Calculated properties

* an O vacancy with added N near the interface of amorphous HfO2 on amorphous In3GaZn2O8, 0.5 Å into the amorphous In3GaZn2O8 from interface 1: hybrid DFT (HSE06) (remark: one site in one model) net spin magnetic moment in charge state +3 2 μB, N–O bond length, the shortest bond of the N atom, in charge state +3 1.236 Å, q_IAO(N), charge state +3 -0.17 e, Hirshfeld spin population of the most spin-polarized atom, N, charge state +3 1.15 μB
* amorphous 2:1:2 indium-gallium-zinc oxide, 12 O atoms (those within 4 Å of the defect) at interstitial H (charge -1; as H on metal; nearest metals Zn at 1.6 Å, In at 2.0 Å, Zn at 2.8 Å, Zn at 3.5 Å and Zn at 3.6 Å): DFT (r2SCAN) (remark: not checked against measurements; a learned potential made the glass; usually not the lowest form at this charge; without the cell's charged background, about 0.2 eV higher per unit of positive charge) mean O 1s binding energy shift in the initial-state approximation, relative to the same atoms without the defect -0.10 eV
* reduced-density amorphous InGaZnO4 (ρ = 4.75 g cm⁻³), O atom (bonded to 1 In and 2 Zn at 1.90 to 2.08 Å), melt-quench model no. 3, without defects: DFT (r2SCAN) (remark: such values missed their lab check; a learned potential made the glass) oxygen-17 quadrupolar coupling C_Q 3.98 MHz, electric-field-gradient (EFG) asymmetry η 0.08
* thermal ALD of Rh on Rh(111) from [RhCl(CO)2]2, then HCHO, doses: 10 Pa for 2 s then 100 Pa for 10 s, with 5 s purges: a mean-field microkinetic model on optB88-vdW//rev-vdW-DF2 (worse than guessing on published processes) (remark: this model missed its lab check; the model has no sink for the precursor's carbon, so any that stays limits growth) onset temperature of the ALD window in a scan from 50 to 400 °C 150 °C
* wurtzite-structure AlN containing 8.33 at.% zinc and 8.33 at.% titanium relative to total cations, (0001) thin film under +3% biaxial strain, one quasirandom Al40Zn4Ti4N48 supercell: DFT-PBEsol (remark: the same calculation in r2SCAN+rVV10 missed its lab check) k_t² 21.8 %
* trigonal Ta2N (space group P-3m1), chlorine atoms randomly occupying nitrogen lattice sites, 6.1 defects per 100 lattice sites, i.e. 18% of the N sublattice: DFT-PBEsol (remark: many defects may have changed form on relaxing; not fully relaxed) RMS atomic displacement from lattice sites 0.22 Å, largest principal strain against the perfect crystal at equal volume (in any cell, uncertain by up to 2 points) 1.5 %
* [HfBr(OH)3(H2O)2] (solvent: water), six-coordinate, distorted octahedral, singlet spin state: B3LYP-D4/C-PCM with no outer waters maximum harmonic vibrational wavenumber 3850 cm^-1
* AlMeCl2 adsorbed on bare Mo(110), molecular adsorption, coverage 0.89 nm⁻²: r²SCAN+rVV10 (remark: this method missed its lab check; counts from the monomer, though the vapour can be largely dimers; at best metastable, as a reacted form is lower in r2SCAN+rVV10) E_ads (negative for stable adsorption) -2.65 eV
* gas-phase ion-pair dissociation e⁻ + SeI2 → SeI⁺ + I⁻ + e⁻: B2GP-PLYP-D3(BJ)//ωB97X-D3(BJ) (remark: not checked against measurements) thermodynamic energy threshold E_thr at 0 K 7.30 eV
* gaseous W(C6H6), name: (benzene)tungsten: ωB97M-V//ωB97X-D3(BJ) (remark: a ground state's spin is unsure) energy of the optimised cation relative to the vertically ionised molecule -0.02 eV, change in anion energy upon geometry optimization from the neutral structure 0.00 eV
* amorphous InGaO_x (In/Ga = 2/1), In atom (bonded to 7 O at 2.06 to 2.44 Å), melt-quench model no. 2, without defects: r²SCAN with semicore states (remark: such values missed their lab check, which had only other elements; a learned potential made the glass) ¹¹⁵In NMR quadrupolar coupling parameter C_Q -287 MHz
* Li_i in amorphous CaMgSi2O6, net charge +1, Fermi energy at midgap, cell average over ground-state sites: PBEsol on r²SCAN geometries (remark: not checked against measurements; a learned potential made the glass) solution energy referenced to bulk Li -2.01 eV, solution energy (atomic Li reference) -3.69 eV
* clean Si(111)-2×2 with adatoms, band of the symmetric Sn-H stretch of SnH3 bonded to Si (one mode per cell) at the reacting site after the step SnH4(g) → SnH3* + H* (at an adatom and the nearest rest atom (bare Si and bare Si)), computational cell 1.5 nm² in area: DFT-PBEsol (remark: not checked against measurements; the product may have lower forms) IR intensity per cell with the field normal to the surface 36 km/mol
* aqueous reaction HF + [Si(OH)3(OAl(OH)3)]⁻ → Si(OH)4 + [AlF(OH)3]⁻, 1 M undissociated species in pure water, implicit solvent only: ωB97M-V/SMD//B3LYP-D4 (remark: checked against only a few measurements; the continuum hydrates HF too weakly; continuum solvation is poor at so high a charge) ΔrG(25 °C) -41.4 kJ mol⁻¹, electronic energy change of the reaction -28.7 kJ mol⁻¹
* CN adlayer on Si-terminated TaSi2(10-12), slab area 1.53 × 10⁻¹⁴ cm² per cell: rev-vdW-DF2 (remark: not checked against measurements; the surface itself rearranges; may be far too high, as forms that rebuild the surface were set aside) mean formation energy per adsorbate at 11.8 per nm², referenced to CH4(g), NH3(g) and H2(g) 2.52 eV
* substitutional O on one Te site with an adjacent Te vacancy on the opposite side of free-standing monolayer 2H-MoTe2: hybrid DFT (HSE06) (remark: such sites, shapes and spins missed their lab check) total spin magnetization for charge state +2 0.0 μB, dNN(O–Mo), q = +2 1.96 Å, Bader charge on O (q = +2) -1.21 e, total spin magnetization for charge state +1 1 μB, dNN(O–Mo), q = +1 1.94 Å, Bader charge on O (q = +1) -1.20 e